First-principles data

Calculations on Zn$_2$CdMgTe$_4$ (I$\bar{4}$2m) (carriers: both) with HSE06 yield an electron mass in HSE06, in the lightest direction of 0.14 mₑ, an electron mass in HSE06, in the heaviest direction of 0.15 mₑ, an assured density-of-states mass of the electrons in HSE06 of 0.14 mₑ, a complexity factor of the electrons in HSE06 of 0.9, an assured complexity factor of the electrons in HSE06 of 0.9 and a least vertical distance from the electrons' band to the next, near its edge, in HSE06 of 0.96 eV.

With HSE06, we obtain for Sn$_2$HfS$_4$ (Pbam) (carriers: electrons) an electron mass in HSE06, in the lightest direction of 0.26 mₑ, an electron mass in HSE06, in the heaviest direction of 10.85 mₑ, an assured density-of-states mass of the electrons in HSE06 of 2.12 mₑ, a complexity factor of the electrons in HSE06 of 5.4, an assured complexity factor of the electrons in HSE06 of 5.4 and a least vertical distance from the electrons' band to the next, near its edge, in HSE06 of 0.00 eV.

With HSE06, we obtain for PbTlF$_3$ (Pnma) (carriers: both) an electron mass in HSE06, in the lightest direction of 0.63 mₑ, an electron mass in HSE06, in the heaviest direction of 0.87 mₑ, a density-of-states mass of the electrons in HSE06 of 1.14 mₑ, an assured density-of-states mass of the electrons in HSE06 of 0.76 mₑ, a complexity factor of the electrons in HSE06 of 2.1 and an assured complexity factor of the electrons in HSE06 of 1.3.

Calculations on InSbS$_3$ (Pnma) (carriers: electrons) with HSE06 yield an electron mass in HSE06, in the lightest direction of 0.21 mₑ, an electron mass in HSE06, in the heaviest direction of 1.95 mₑ, an assured density-of-states mass of the electrons in HSE06 of 0.99 mₑ, a complexity factor of the electrons in HSE06 of 3, an assured complexity factor of the electrons in HSE06 of 3 and a least vertical distance from the electrons' band to the next, near its edge, in HSE06 of 0.19 eV.